DFT-PBEsol run on (10-10)-oriented Al1 Ta1 surface (space group R-3m), 6.8 Å film finished: vacuum work function = 4.24 eV
DFT-r2SCAN run on Bi1 Sb3 Te6, P at the Te position (P_Te) (site 3 of 6) in a sheet, 1 in 18 finished: vacuum work function = 4.76 eV